Simulation summary

Task: estimate the optB88-vdW result for TiSnPt₃Se₁₀ (space group P3m1, trigonal) (remark: doubtful: it includes the strain energy of another functional's geometry).
Answer: E_form -0.50 eV per atom